{"formula": "RuMoV", "sg": "P4/nmm", "case": "(100) face, 12.1-Å-thick slab", "xc": "HSE06 hybrid DFT", "density of states within about 0.2 eV of the Fermi level [states/eV per atom]": 0.631}
{"formula": "Al2Ga3Y", "sg": "P-3m1", "case": "(11-20) face, 6.8-Å-thick slab", "xc": "r2SCAN meta-GGA", "remark": "doubtful", "density of states within about 0.2 eV of the Fermi level [states/eV per atom]": 0.409}
{"formula": "Zn7AuPt2", "sg": "P3m1", "xc": "r2SCAN meta-GGA", "density of states within about 0.2 eV of the Fermi level [states/eV per atom]": 0.281}
{"formula": "ordered Sr0.25Ca0.75Cu", "sg": "P3m1", "case": "(11-20) face, 6.2-Å-thick slab", "xc": "DFT (PBEsol)", "remark": "doubtful", "density of states within about 0.2 eV of the Fermi level [states/eV per atom]": 0.659}